First-principles data

crystal; space group; case; lab value; method; result
MgCo4(P2O7)4; P1; -; -; r2SCAN+U; "m*_DOS (electrons) 11 m₀; effective conduction band density of states (300 K) 8.6e+20 cm⁻³; separation between the lowest conduction band and the next one of the same spin 1.26 eV; ΔE from CBM to opposite-spin CBM 0.18 eV; hole effective mass m_h* 6.0 m₀; valence-band density-of-states effective mass 3.8 m₀"
herbertsmithite (Cu3Zn(OH)6Cl2); -; -; -; r²SCAN; "Pugh's ductility index (B/G) 2.94; longitudinal sound velocity v_L 5.34 km/s; transverse elastic wave velocity v_t 2.58 km/s; average sound speed v_avg 2.90 km/s; Debye temp. 394 K; amorphous limit of the lattice thermal conductivity 1.2 W/m-K"
Ba2Mn2NpN6; R-3m; -; -; HSE; computed VBM–CBM gap 0.11 eV
La2V3Si4; P21/c, no. 14; -; -; r²SCAN; "avg. Bader vol. (La) 20.5 Å^3; avg. Bader vol. (V) 12.8 Å^3; avg. Bader vol. (Si) 21.6 Å^3"
K2UI5; Pnma, no. 62; -; -; r2SCAN+U shifted to the HSE06 gap; "refractive index along the a axis at 589 nm 2.03; n_b(589 nm) 2.06; refractive index n_c at 589 nm 2.07"
ZrTiPdIn; P4mm, no. 99; -; -; r²SCAN; ΔH_f -0.43 eV per atom
La2MnIr3; R-3m, no. 166; 193Ir Mössbauer spectroscopy; -; r²SCAN; Ir IS vs. Ir metal 1.09 mm/s
CaRh2SiP; I4mm, no. 107; -; -; r²SCAN; "number of electrons in occupied 4d states per Rh atom 8.4; normalized first moment of the occupied Rh 4d projected density of states about E_F -3.52 eV; number of electrons in occupied 3p states per Si atom 2.9; normalized first moment of the occupied Si 3p projected density of states about E_F -4.25 eV; number of electrons in occupied 3p states per P atom 3.8; normalized first moment of the occupied P 3p projected density of states about E_F -4.93 eV"
Bi2AlCrO6; R3, no. 146; -; -; r2SCAN+U; site-averaged Cr spin moment (incl. induced contributions) 3 μ_B
ScPd4; Imma, no. 74; -; -; r²SCAN; "imaginary part of the interband dielectric function at 0.5 eV 36; imaginary part of the interband dielectric function at 0.75 eV 33; imaginary part of the interband dielectric function at 1 eV 36; imaginary part of the interband dielectric function at 1.25 eV 30; imaginary part of the interband dielectric function at 1.5 eV 28; imaginary part of the interband dielectric function at 2 eV 27"
C30H24N10O2; P-1; -; -; r2SCAN+rVV10; "number of electrons in occupied 2p states per C atom 2.6; centroid of the occupied C 2p PDOS (E_VBM = 0) -5.64 eV; number of electrons in occupied 1s states per H atom 0.6; centroid of the occupied H 1s PDOS (E_VBM = 0) -6.82 eV; number of electrons in occupied 2p states per O atom 4.7; centroid of the occupied O 2p PDOS (E_VBM = 0) -5.05 eV"
SrIBr2; C2/m, no. 12; -; -; r2SCAN+rVV10; "formation energy relative to the convex hull 71 meV/atom; atomization energy per atom 3.34 eV per atom; D_calc 3.75 g/cc; ΔE_f with SOC -1.743 eV per atom"
Li2In(HPO4)(PO4); P21; -; -; r²SCAN; "number of electrons in occupied 3p states per P atom 1.1; centroid of the occupied P 3p PDOS (E_VBM = 0) -4.85 eV; number of electrons in occupied 2p states per O atom 5.1; centroid of the occupied O 2p PDOS (E_VBM = 0) -2.60 eV"
DyCuIn; P-62m; -; -; r²SCAN; density of states at the Fermi level 0.36 per eV per atom
Nd3Tl5; Cmcm, no. 63; -; -; r²SCAN; "real part of the relative permittivity at 633 nm -1.2; absorptive part ε_2 of the complex permittivity for 633 nm light 21"
antipolar orthorhombic zirconia; -; -; bulk modulus 290 GPa (OI); r²SCAN; inverse volume compressibility 224 GPa